Calculated properties

Calculations on an O atom (neighbours Ga at 1.83 Å (which has 4 O), Ga at 1.94 Å (5 O), Ga at 2.09 Å (5 O); 1.63 Å from the defect) at an O vacancy (charge +2; the missing O was bonded to 3 Ga; nearest metals Ga at 1.9 Å, Ga at 1.9 Å, Ga at 2.0 Å, Ga at 3.1 Å and Ga at 3.2 Å) in amorphous form of Ga<sub>2</sub>O<sub>3</sub> with LAK with a full core hole on r2SCAN geometries (remark: such values missed their lab check; a learned potential made the glass) yield an O K-edge NEXAFS onset shift referenced to the same atom without the defect of -0.13 eV and a change in oxygen K-edge X-ray absorption centroid energy from that of the same atom without the defect of -0.16 eV.
Calculations on an O atom (neighbours Zn at 1.99 Å (which has 3 O), In at 2.13 Å (5 O), In at 2.25 Å (6 O), In at 2.41 Å (5 O); 2.51 Å from the defect) at an O vacancy (charge 0; the missing O was bonded to 2 In and 2 Zn; nearest metals Zn at 1.6 Å, Zn at 1.7 Å, In at 2.0 Å, In at 2.3 Å and Ga at 3.3 Å) in amorphous In-Ga-Zn oxide (In:Ga:Zn = 5:1:3) with LAK with a full core hole on r2SCAN geometries (remark: such values missed their lab check; a learned potential made the glass; the structure isn't a minimum in HSE06) yield an O K-edge NEXAFS onset shift referenced to the same atom without the defect of -0.61 eV and a change in oxygen K-edge X-ray absorption centroid energy from that of the same atom without the defect of -0.18 eV.
Calculations on an O atom (neighbours Zn at 1.89 Å (which has 3 O), Zn at 1.94 Å (4 O), Zn at 1.98 Å (4 O), Zn at 2.00 Å (4 O); 3.04 Å from the defect) at an O vacancy (charge +2; the missing O was bonded to 1 In and 3 Zn; nearest metals Zn at 2.4 Å, Zn at 2.5 Å, Zn at 2.7 Å, Zn at 3.1 Å and In at 3.1 Å) in amorphous In-Zn oxide (In:Zn = 1:5) with r2SCAN with half a core hole (remark: such values missed their lab check; a learned potential made the glass; includes a lasting rearrangement of the glass) yield an O K-edge NEXAFS onset shift referenced to the same atom without the defect of -0.24 eV and a change in oxygen K-edge X-ray absorption centroid energy from that of the same atom without the defect of 0.17 eV.
With LAK with a full core hole on r2SCAN geometries, we obtain for an O atom (neighbours Ga at 1.91 Å (which has 4 O), Ga at 1.92 Å (5 O), In at 2.18 Å (6 O); 3.41 Å from the defect) at an O vacancy (charge +2; the missing O was bonded to 4 In; nearest metals In at 2.0 Å, In at 2.2 Å, In at 2.5 Å, Ga at 3.2 Å and In at 3.5 Å) in amorphous In-Ga-O with In:Ga = 1:2 (remark: such values missed their lab check; a learned potential made the glass; includes a lasting rearrangement of the glass) an O K-edge NEXAFS onset shift referenced to the same atom without the defect of -0.23 eV and a change in oxygen K-edge X-ray absorption centroid energy from that of the same atom without the defect of -0.25 eV.
Calculations on an O atom (neighbours Ga at 1.86 Å (which has 4 O), Zn at 2.10 Å (4 O), Zn at 2.19 Å (4 O), In at 2.19 Å (5 O); 2.37 Å from the defect) at an O vacancy (charge 0; the missing O was bonded to 2 In, 1 Ga and 1 Zn; nearest metals In at 1.9 Å, In at 2.2 Å, Ga at 2.4 Å, Zn at 3.0 Å and Zn at 3.4 Å) in amorphous In-Ga-Zn oxide (In:Ga:Zn = 2:1:3) with r2SCAN with a full core hole (remark: such values missed their lab check; a learned potential made the glass; includes a lasting rearrangement of the glass) yield an O K-edge NEXAFS onset shift referenced to the same atom without the defect of -0.59 eV and a change in oxygen K-edge X-ray absorption centroid energy from that of the same atom without the defect of -0.32 eV.
Calculations on an O atom (neighbours Zn at 1.77 Å (which has 2 O), Zn at 1.91 Å (4 O), Zn at 1.92 Å (4 O); 3.07 Å from the defect) at an O vacancy (charge +2; the missing O was bonded to 1 Ga and 2 Zn; nearest metals Ga at 1.8 Å, Zn at 2.1 Å, Zn at 2.5 Å, Zn at 3.2 Å and Zn at 3.6 Å) in amorphous Ga-Zn-O with Ga:Zn = 1:5 with r2SCAN with a full core hole (remark: such values missed their lab check; a learned potential made the glass) yield an O K-edge NEXAFS onset shift referenced to the same atom without the defect of -0.47 eV and a change in oxygen K-edge X-ray absorption centroid energy from that of the same atom without the defect of 0.14 eV.
Calculations on an O atom (of a hydroxyl; neighbours In at 2.22 Å (which has 5 O), Ga at 2.22 Å (6 O), In at 2.43 Å (6 O); H at 0.971 Å; 0.97 Å from the defect) at interstitial H (charge +1; as a hydroxyl; nearest metals In at 2.6 Å, Ga at 2.6 Å, In at 2.7 Å, In at 2.8 Å and In at 3.5 Å) in amorphous In-Ga-O with In:Ga = 2:1 with r2SCAN with half a core hole (remark: such values missed their lab check; a learned potential made the glass) yield an O K-edge NEXAFS onset shift referenced to the same atom without the defect of 1.98 eV and a change in oxygen K-edge X-ray absorption centroid energy from that of the same atom without the defect of 1.07 eV.
With r2SCAN with half a core hole, we obtain for an O atom (of a hydroxyl; neighbours Ga at 1.85 Å (which has 4 O), Ga at 2.09 Å (5 O); H at 0.987 Å; 0.99 Å from the defect) at interstitial H (charge +1; as a hydroxyl; nearest metals Ga at 2.3 Å, Ga at 2.4 Å, Ga at 2.6 Å, Zn at 2.6 Å and Zn at 3.0 Å) in amorphous Ga-Zn-O with Ga:Zn = 2:1 (remark: such values missed their lab check; a learned potential made the glass) an O K-edge NEXAFS onset shift referenced to the same atom without the defect of 1.19 eV and a change in oxygen K-edge X-ray absorption centroid energy from that of the same atom without the defect of 0.73 eV.
Calculations on an O atom (of a hydroxyl; neighbours Ga at 1.84 Å (which has 4 O), Ga at 1.89 Å (5 O); H at 1.044 Å; 1.04 Å from the defect) at interstitial H (charge +1; as a hydroxyl; nearest metals Ga at 2.3 Å, Ga at 2.4 Å, Zn at 2.4 Å, Ga at 2.7 Å and Ga at 2.8 Å) in amorphous Ga-Zn-O with Ga:Zn = 5:1 with r2SCAN with half a core hole (remark: such values missed their lab check; a learned potential made the glass) yield an O K-edge NEXAFS onset shift referenced to the same atom without the defect of 1.68 eV and a change in oxygen K-edge X-ray absorption centroid energy from that of the same atom without the defect of 1.79 eV.
With LAK with a full core hole on r2SCAN geometries, we obtain for an O atom (neighbours Ga at 1.87 Å (which has 4 O), Zn at 1.93 Å (4 O), In at 2.23 Å (6 O); 1.43 Å from the defect) at an O vacancy (charge +2; the missing O was bonded to 2 Ga and 1 Zn; nearest metals Zn at 2.0 Å, Ga at 2.3 Å, Ga at 2.6 Å, In at 3.0 Å and Ga at 3.7 Å) in amorphous In-Ga-Zn oxide (In:Ga:Zn = 1:4:1) (remark: such values missed their lab check; a learned potential made the glass; includes a lasting rearrangement of the glass) an O K-edge NEXAFS onset shift referenced to the same atom without the defect of 0.29 eV and a change in oxygen K-edge X-ray absorption centroid energy from that of the same atom without the defect of -0.71 eV.
With r2SCAN with half a core hole, we obtain for an O atom (neighbours Zn at 1.98 Å (which has 4 O), Zn at 2.00 Å (4 O), Zn at 2.16 Å (4 O), In at 2.20 Å (5 O); 1.61 Å from the defect) at an O vacancy (charge +2; the missing O was bonded to 1 In and 3 Zn; nearest metals Zn at 1.8 Å, Zn at 2.0 Å, In at 2.7 Å, Zn at 2.7 Å and In at 3.3 Å) in amorphous In-Zn oxide (In:Zn = 2:1) (remark: such values missed their lab check; a learned potential made the glass) an O K-edge NEXAFS onset shift referenced to the same atom without the defect of 0.31 eV and a change in oxygen K-edge X-ray absorption centroid energy from that of the same atom without the defect of -0.26 eV.
Calculations on an O atom (of a hydroxyl; neighbours Zn at 1.97 Å (which has 4 O), Ga at 2.21 Å (5 O), In at 2.25 Å (6 O); H at 0.968 Å; 0.97 Å from the defect) at interstitial H (charge +1; as a hydroxyl; nearest metals Zn at 2.5 Å, Ga at 2.7 Å, In at 2.8 Å, Zn at 2.9 Å and Zn at 3.0 Å) in amorphous InGaZnO4 of low density (5.53 g/cm³) with r2SCAN with a full core hole (remark: such values missed their lab check; a learned potential made the glass) yield an O K-edge NEXAFS onset shift referenced to the same atom without the defect of 2.07 eV and a change in oxygen K-edge X-ray absorption centroid energy from that of the same atom without the defect of 0.65 eV.
With LAK with a full core hole on r2SCAN geometries, we obtain for an O atom (neighbours Zn at 1.99 Å (which has 4 O), In at 2.11 Å (6 O), In at 2.12 Å (5 O); 3.23 Å from the defect) at an O vacancy (charge 0; the missing O was bonded to 3 In and 1 Zn; nearest metals In at 2.0 Å, In at 2.2 Å, In at 2.5 Å, Zn at 3.3 Å and In at 3.5 Å) in amorphous In-Zn-O with In:Zn = 5:1 (remark: such values missed their lab check; a learned potential made the glass; it may ionize in a larger cell) an O K-edge NEXAFS onset shift referenced to the same atom without the defect of -0.33 eV and a change in oxygen K-edge X-ray absorption centroid energy from that of the same atom without the defect of 0.30 eV.
With r2SCAN with half a core hole, we obtain for an O atom (neighbours Ga at 1.97 Å (which has 5 O), In at 2.24 Å (4 O), In at 2.24 Å (6 O), In at 2.28 Å (5 O); 2.61 Å from the defect) at an O vacancy (charge 0; the missing O was bonded to 3 In and 1 Ga; nearest metals In at 1.7 Å, In at 2.0 Å, Ga at 2.4 Å, In at 2.7 Å and In at 3.6 Å) in amorphous In-Ga-O with In:Ga = 3:1 (remark: such values missed their lab check; a learned potential made the glass) an O K-edge NEXAFS onset shift referenced to the same atom without the defect of -0.36 eV and a change in oxygen K-edge X-ray absorption centroid energy from that of the same atom without the defect of -0.07 eV.
With r2SCAN with half a core hole, we obtain for an O atom (neighbours Ga at 1.91 Å (which has 4 O), Zn at 2.08 Å (4 O), In at 2.25 Å (5 O), In at 2.31 Å (5 O); 2.26 Å from the defect) at an O vacancy (charge +2; the missing O was bonded to 1 In and 2 Ga; nearest metals In at 2.2 Å, Ga at 2.2 Å, Ga at 2.3 Å, In at 3.4 Å and Zn at 3.4 Å) in amorphous phase of In-Ga-Zn-O with 2:3:1 cation stoichiometry (remark: such values missed their lab check; a learned potential made the glass) an O K-edge NEXAFS onset shift referenced to the same atom without the defect of 0.23 eV and a change in oxygen K-edge X-ray absorption centroid energy from that of the same atom without the defect of -0.54 eV.
With r2SCAN with half a core hole, we obtain for an O atom (neighbours Ga at 1.83 Å (which has 4 O), Zn at 1.88 Å (4 O), Zn at 1.92 Å (4 O); 3.75 Å from the defect) at an O vacancy (charge +2; the missing O was bonded to 1 Ga and 2 Zn; nearest metals Zn at 2.4 Å, Ga at 2.4 Å, Zn at 3.0 Å, Zn at 3.2 Å and Zn at 3.5 Å) in amorphous Ga-Zn-O with Ga:Zn = 1:2 (remark: such values missed their lab check; a learned potential made the glass) an O K-edge NEXAFS onset shift referenced to the same atom without the defect of -0.40 eV and a change in oxygen K-edge X-ray absorption centroid energy from that of the same atom without the defect of 0.23 eV.
Calculations on an O atom (of a hydroxyl; neighbours Ga at 1.93 Å (which has 5 O), In at 2.25 Å (6 O); H at 0.971 Å; 0.97 Å from the defect) at interstitial H (charge +1; as a hydroxyl; nearest metals Ga at 2.3 Å, Ga at 2.6 Å, In at 2.7 Å, Zn at 3.2 Å and In at 3.2 Å) in amorphous phase of In-Ga-Zn-O with 4:1:1 cation stoichiometry with r2SCAN with half a core hole (remark: such values missed their lab check; a learned potential made the glass) yield an O K-edge NEXAFS onset shift referenced to the same atom without the defect of 2.06 eV and a change in oxygen K-edge X-ray absorption centroid energy from that of the same atom without the defect of 1.59 eV.
Calculations on an O atom (of a hydroxyl; neighbours Zn at 1.96 Å (which has 4 O), In at 2.03 Å (4 O); H at 0.993 Å; 0.99 Å from the defect) at interstitial H (charge +1; as a hydroxyl; nearest metals Zn at 2.5 Å, Ga at 2.7 Å, In at 2.8 Å, Zn at 3.0 Å and Zn at 3.1 Å) in amorphous phase of In-Ga-Zn-O with 1:3:6 cation stoichiometry with LAK with a full core hole on r2SCAN geometries (remark: such values missed their lab check; a learned potential made the glass) yield an O K-edge NEXAFS onset shift referenced to the same atom without the defect of 1.70 eV and a change in oxygen K-edge X-ray absorption centroid energy from that of the same atom without the defect of 1.34 eV.
Calculations on an O atom (of a hydroxyl; neighbours Zn at 1.88 Å (which has 4 O), In at 2.13 Å (5 O); H at 1.016 Å; 1.02 Å from the defect) at interstitial H (charge +1; as a hydroxyl; nearest metals Zn at 2.3 Å, In at 2.7 Å, Zn at 2.8 Å, In at 2.9 Å and Zn at 3.0 Å) in amorphous In-Zn-O with In:Zn = 1:2 with r2SCAN with a full core hole (remark: such values missed their lab check; a learned potential made the glass; includes a lasting rearrangement of the glass) yield an O K-edge NEXAFS onset shift referenced to the same atom without the defect of 1.11 eV and a change in oxygen K-edge X-ray absorption centroid energy from that of the same atom without the defect of 0.76 eV.
With r2SCAN with half a core hole, we obtain for an O atom (neighbours Zn at 1.99 Å (which has 4 O), Zn at 2.00 Å (4 O), Zn at 2.06 Å (4 O), In at 2.20 Å (4 O); 2.74 Å from the defect) at an O vacancy (charge +2; the missing O was bonded to 1 In and 3 Zn; nearest metals Zn at 2.3 Å, Zn at 2.3 Å, Zn at 2.5 Å, In at 2.5 Å and Zn at 3.1 Å) in amorphous In-Zn-O with In:Zn = 1:3 (remark: such values missed their lab check; a learned potential made the glass; includes a lasting rearrangement of the glass) an O K-edge NEXAFS onset shift referenced to the same atom without the defect of -0.35 eV and a change in oxygen K-edge X-ray absorption centroid energy from that of the same atom without the defect of 0.01 eV.
Calculations on an O atom (neighbours Ga at 1.82 Å (which has 4 O), Ga at 1.88 Å (4 O), Zn at 2.03 Å (5 O); 3.13 Å from the defect) at an O vacancy (charge 0; the missing O was bonded to 2 Ga and 1 Zn; nearest metals Ga at 1.6 Å, Ga at 1.9 Å, Zn at 2.6 Å, Ga at 3.0 Å and Ga at 3.1 Å) in amorphous phase of In-Ga-Zn-O with 1:2:1 cation stoichiometry with r2SCAN with a full core hole (remark: such values missed their lab check; a learned potential made the glass) yield an O K-edge NEXAFS onset shift referenced to the same atom without the defect of -0.34 eV and a change in oxygen K-edge X-ray absorption centroid energy from that of the same atom without the defect of 0.15 eV.